Compound  Symmetry  System  Functional  Work function [eV]
tetragonal Pt$_{8}$Ti (411)  I4/mmm, tetragonal  -  r2SCAN meta-GGA  5.29
tetragonal Al$_{7}$ZnSr$_{2}$ (112)  P$\bar{4}$m2, tetragonal  -  r2SCAN meta-GGA  3.81
tetragonal Pd$_{7}$MnGe$_{2}$ (101)  I4/mmm, tetragonal  -  r2SCAN meta-GGA  4.54
tetragonal Al$_{2}$Y$_{4}$O (001)  I4/mmm, tetragonal  -  r2SCAN meta-GGA  3.06
Fe8Co2Si  C2/m  (001) surface  r2SCAN meta-GGA  4.23
orthorhombic Al$_{3}$Nb$_{12}$Ta (122)  Pmmm, orthorhombic  -  r2SCAN meta-GGA  3.93
monoclinic Fe$_{5}$B$_{2}$ (42$\bar{1}$)  C2/c, monoclinic  -  r²SCAN+rVV10  4.59
NaNi2Ge  P63/mmc  (0001) surface, no spin  r2SCAN meta-GGA  1.83